Q: What does vdW-DF2 give for a two-dimensional crystal of ReZrSe$_{4}$ (lattice parameters set to MoReSe$_{4}$ values)?
A: The electronic density of states near the Fermi level (within about 0.2 eV) is 0.421 states/eV per atom.

Q: What does AM05 give for PbBi$_{3}$ [#8]?
A: The electronic density of states near the Fermi level (within about 0.2 eV) is 0.629 states/eV per atom.

Task: estimate the DFT (PBEsol) result for AlGa$_{2}$Sb$_{3}$ [#12] (+2% (001) biaxial strain).
Answer: electronic density of states near the Fermi level (within about 0.2 eV) 0.358 states/eV per atom, strain energy 7.244 meV per atom and average in-plane stress (σ$_{xx}$ + σ$_{yy}$)/2 (tensile > 0) 2.489 GPa

Q: What does WC give for Ti$_{2}$Co [#225]?
A: The electronic density of states near the Fermi level (within about 0.2 eV) is 0.954 states/eV per atom.

Q: What does DFT (LDA) give for TaSiC2 [P63mc]?
A: The electronic density of states near the Fermi level (within about 0.2 eV) is 0.366 states/eV per atom.

Q: What does PBEsol+D3 give for ordered Mg$_{0.5}$Zn$_{0.5}$Cu$_{3}$ [#123] (-1.6% (110) biaxial strain)?
A: The electronic density of states near the Fermi level (within about 0.2 eV) is 0.292 states/eV per atom.

Task: estimate the DFT (PBE) result for ZnAgCd$_{2}$ [#225].
Answer: electronic density of states near the Fermi level (within about 0.2 eV) 0.239 states/eV per atom, Fermi velocity averaged over the Fermi surface 13.42 10⁵ m/s, elastic constant C$_{11}$ 55.32 GPa, elastic constant C$_{12}$ 67.06 GPa and elastic constant C$_{44}$ 24.92 GPa

Task: estimate the DFT (PBE) result for BiFeO$_{3}$ (bismuth iron oxide) [#160] (lattice parameters set to BiRuO$_{3}$ values) (remark: doubtful).
Answer: electronic density of states near the Fermi level (within about 0.2 eV) 0.656 states/eV per atom and spin polarization around the Fermi energy -58.35 %

Task: estimate the DFT (PBEsol) result for MnS [P63/mmc] (remark: doubtful).
Answer: electronic density of states near the Fermi level (within about 0.2 eV) 0.298 states/eV per atom

Task: estimate the DFT (r2SCAN) result for V2CO [P-6m2] (remark: doubtful).
Answer: electronic density of states near the Fermi level (within about 0.2 eV) 0.128 states/eV per atom

Task: estimate the DFT (LDA) result for Al2B3N2P3 [Cm] (-1.5% uniaxial strain along [010]).
Answer: electronic density of states near the Fermi level (within about 0.2 eV) 0.135 states/eV per atom and σ (uniaxial, tension positive) -4.919 GPa

Q: What does DFT (LDA) give for VSnGe$_{2}$ [#115]?
A: The electronic density of states near the Fermi level (within about 0.2 eV) is 0.795 states/eV per atom, the Fermi velocity averaged over the Fermi surface is 2.360 10⁵ m/s, the spin polarization around the Fermi energy is 62.52 % and the highest spin moment of any atom is 0.737 μB.

Task: estimate the vdW-DF-C09 result for Rh$_{3}$Co [#65].
Answer: electronic density of states near the Fermi level (within about 0.2 eV) 1.768 states/eV per atom, Fermi velocity averaged over the Fermi surface 3.068 10⁵ m/s, spin polarization around the Fermi energy -33.23 % and highest spin moment of any atom 1.742 μB

Task: estimate the DFT (LDA) result for Bi$_{4}$NiCr$_{3}$ [#164] (lattice parameters set to Cr$_{3}$NiSb$_{4}$ values).
Answer: electronic density of states near the Fermi level (within about 0.2 eV) 0.618 states/eV per atom, spin polarization around the Fermi energy 20.83 % and highest spin moment of any atom 3.484 μB

Task: estimate the PBEsol+SOC result for Ni2CuSn [Fm-3m] (+2.4% uniaxial strain along [111]).
Answer: electronic density of states near the Fermi level (within about 0.2 eV) 0.581 states/eV per atom and Fermi velocity averaged over the Fermi surface 5.850 10⁵ m/s

Task: estimate the RPBE result for AgCu2Ge [Pm] (-4.5% uniaxial strain along [010], other dimensions held).
Answer: electronic density of states near the Fermi level (within about 0.2 eV) 0.256 states/eV per atom